Calculated properties

1. indium-doped wurtzite AlN (16.7% of cation sites), film orientation (0001), 0% biaxial strain, single quasi-random Al$_{40}$In$_8$N$_{48}$ supercell, lowest unconstrained path located for switching 48 formula units: r²SCAN+rVV10 (remark: not checked against measurements) ferroelectric switching barrier 103.0 meV per formula unit
2. polar Pca2₁ Hf$_{0.5}$Zr$_{0.5}$O$_2$ containing Zn on 6.25% of cation sites together with compensating O-site vacancies on 3.12% of O sites, σ = 0, one Hf$_{15}$Zr$_{15}$Zn$_2$O$_{62}$ SQS supercell, coherent polarization reversal with polar/spacer layer exchange: HSE06 on r²SCAN+rVV10 geometries (remark: not checked against measurements) ferroelectric switching barrier 49.1 meV per formula unit